Compound  Case  Method  Remark  Initial-state ΔBE(Ga 1s) vs. the Ga mean in the defect-free film [eV]
a-InGaZnO<sub>4</sub> (low density, 5.24 g/cc)  Ga atom (neighbours O at 1.80, 1.83, 1.87 and 1.87 Å; nearest metal Zn at 2.84 Å), defect-free, quenched sample 3  r2SCAN  not checked against measurements; a learned potential made the glass  -0.14